Computed values

crystal; symmetry; system; functional; remark; result
face-centered cubic nickel (0 0 1) surface; -; film 12.1 angstroms in thickness; DFT (PBEsol); -; "near-Fermi-level density of states (DOS, window half-width ≈ 0.2 eV) 1.686 states/eV per atom; spin polarization around the Fermi energy -79.09 %; maximum spin magnetic moment on a single atom 0.722 μ_B"
TaW4Mo5; P4/mmm; (101) surface, 12.4 Å film; DFT-LDA; doubtful; near-Fermi-level density of states (DOS, window half-width ≈ 0.2 eV) 0.697 states/eV per atom
SrY4In5; P4/mmm; -; r2SCAN+SOC; -; near-Fermi-level density of states (DOS, window half-width ≈ 0.2 eV) 0.516 states/eV per atom
Cs2HgBr; Cmcm; (001) surface, 5.2 Å film; r2SCAN meta-GGA; -; near-Fermi-level density of states (DOS, window half-width ≈ 0.2 eV) 0.537 states/eV per atom
Hf5MnFe4 (1 1 0) surface; P4/mmm; film 8.8 angstroms in thickness; DFT (PBEsol); -; "near-Fermi-level density of states (DOS, window half-width ≈ 0.2 eV) 0.910 states/eV per atom; spin polarization around the Fermi energy -43.94 %; maximum spin magnetic moment on a single atom 2.669 μ_B"
Zr2NiZn3; -; (10-10)-oriented film, approximately 9 Å thick, indexed in the ordered unit cell, with Li on the outermost Zn sites; HSE06 hybrid DFT; -; "near-Fermi-level density of states (DOS, window half-width ≈ 0.2 eV) 0.465 states/eV per atom; spin polarization around the Fermi energy 2.14 %; maximum spin magnetic moment on a single atom 0.784 μ_B"
UCoP2; P4/nmm; -; PBEsol+SOC; -; "near-Fermi-level density of states (DOS, window half-width ≈ 0.2 eV) 1.663 states/eV per atom; maximum spin magnetic moment on a single atom 0.958 μ_B; maximum absolute local orbital moment 1.137 μ_B"
Hf2PdCu (1 1 0) surface; P4/mmm; film 9.2 angstroms in thickness; r2SCAN+SOC; -; near-Fermi-level density of states (DOS, window half-width ≈ 0.2 eV) 1.030 states/eV per atom
MgAu5Cu4; P4/mmm; (110) surface, 9.0 Å film; r2SCAN+SOC; doubtful; near-Fermi-level density of states (DOS, window half-width ≈ 0.2 eV) 0.235 states/eV per atom
CuGe (10-10) surface; P63/mmc; film 13.1 angstroms in thickness; r2SCAN meta-GGA; -; near-Fermi-level density of states (DOS, window half-width ≈ 0.2 eV) 0.426 states/eV per atom
MnFe2Ni3 (1 0 0) surface; P4/nmm; film 10.4 angstroms in thickness; DFT (PBEsol); -; "near-Fermi-level density of states (DOS, window half-width ≈ 0.2 eV) 1.244 states/eV per atom; spin polarization around the Fermi energy -13.72 %; maximum spin magnetic moment on a single atom 3.798 μ_B"
Y3Sc7 (0 1 0) surface; C2/m; film 4.7 angstroms in thickness; DFT-LDA; -; near-Fermi-level density of states (DOS, window half-width ≈ 0.2 eV) 2.986 states/eV per atom
Sc6Sn2O; -; (0001) film, about 10 Å thick (on the ordered crystal's own axes), with Y for the outermost Sc; HSE12s; -; near-Fermi-level density of states (DOS, window half-width ≈ 0.2 eV) 0.814 states/eV per atom
In2SSeTe; Cm; two-dimensional structure, layer count 2; DFT-LDA; -; near-Fermi-level density of states (DOS, window half-width ≈ 0.2 eV) 0.166 states/eV per atom
Mn2ZnC (11-20) surface; R3m; film 8.4 angstroms in thickness; r2SCAN meta-GGA; -; "near-Fermi-level density of states (DOS, window half-width ≈ 0.2 eV) 0.425 states/eV per atom; spin polarization around the Fermi energy -5.09 %; maximum spin magnetic moment on a single atom 3.245 μ_B"
ZrTi4; I4/m; (001) surface, 8.3 Å film; MS-B86bl; -; near-Fermi-level density of states (DOS, window half-width ≈ 0.2 eV) 1.930 states/eV per atom
CaMg3Zn (0 0 1) surface; P21/m; film 7.8 angstroms in thickness; HSE06 hybrid DFT; doubtful; near-Fermi-level density of states (DOS, window half-width ≈ 0.2 eV) 0.418 states/eV per atom
Sn6AsTe3S2 (0 1 0) surface; C2/m; film 12.7 angstroms in thickness; r2SCAN+SOC; -; near-Fermi-level density of states (DOS, window half-width ≈ 0.2 eV) 0.297 states/eV per atom
Fe4Pt2Pd2Ni; -; (100)-oriented film, approximately 11 Å thick, indexed in the ordered unit cell, with Mn on the outermost Pd sites; r2SCAN meta-GGA; -; "near-Fermi-level density of states (DOS, window half-width ≈ 0.2 eV) 0.653 states/eV per atom; spin polarization around the Fermi energy -52.22 %; maximum spin magnetic moment on a single atom 4.017 μ_B"
Ti2NbCo (1 1 0) surface; P4/mmm; film 6.4 angstroms in thickness; DFT-LDA; -; near-Fermi-level density of states (DOS, window half-width ≈ 0.2 eV) 1.398 states/eV per atom
ScRuIn; -; (10-10)-oriented film, ca. 11 Å thick, in the ordered crystal's own setting; optB88-vdW; -; near-Fermi-level density of states (DOS, window half-width ≈ 0.2 eV) 0.719 states/eV per atom
Cr4Al; -; (110)-oriented film, t_film ≈ 9 Å, surface ∥ parent {310}_cubic; HSE06 hybrid DFT; -; near-Fermi-level density of states (DOS, window half-width ≈ 0.2 eV) 0.288 states/eV per atom
Mn2FeCo (11-20) surface; R3m; film 4.9 angstroms in thickness; HSEsol; -; "near-Fermi-level density of states (DOS, window half-width ≈ 0.2 eV) 0.329 states/eV per atom; spin polarization around the Fermi energy -14.78 %; maximum spin magnetic moment on a single atom 4.000 μ_B"
TiCuGeSi; P4/nmm; (100) surface, 9.0 Å film; vdW-DF3-opt2; -; near-Fermi-level density of states (DOS, window half-width ≈ 0.2 eV) 0.688 states/eV per atom
Ti4PtZn; -; (101) film, about 9 Å thick, with Hf for the outermost Ti; DFT (PBEsol); -; near-Fermi-level density of states (DOS, window half-width ≈ 0.2 eV) 0.912 states/eV per atom
RhAl3; P63/mmc; -; optB86b-vdW; -; near-Fermi-level density of states (DOS, window half-width ≈ 0.2 eV) 0.210 states/eV per atom
LaAuZn2 (0 0 1) surface; Cmcm; film 6.8 angstroms in thickness; r2SCAN+D3(BJ)-ATM; -; near-Fermi-level density of states (DOS, window half-width ≈ 0.2 eV) 0.526 states/eV per atom
Au2Cu2Sn (1 0 0) surface; P4/mbm; film 13.8 angstroms in thickness; r2SCAN meta-GGA; -; near-Fermi-level density of states (DOS, window half-width ≈ 0.2 eV) 0.319 states/eV per atom
MgZnIn; -; (11-20)-oriented film, thickness ≈ 9 Å; WC; doubtful; near-Fermi-level density of states (DOS, window half-width ≈ 0.2 eV) 0.483 states/eV per atom
Hf2Zr3N4; P-3m1; (10-10) surface, 8.3 Å film; DFT (PBEsol); -; near-Fermi-level density of states (DOS, window half-width ≈ 0.2 eV) 0.572 states/eV per atom
RhCo2 (1 0 1) surface; P4/nmm; film 10.0 angstroms in thickness; r2SCAN meta-GGA; -; "near-Fermi-level density of states (DOS, window half-width ≈ 0.2 eV) 1.015 states/eV per atom; spin polarization around the Fermi energy -49.14 %; maximum spin magnetic moment on a single atom 2.130 μ_B"
Mg5In2Sn2; C2/m; -; r2SCAN+SOC; -; near-Fermi-level density of states (DOS, window half-width ≈ 0.2 eV) 0.365 states/eV per atom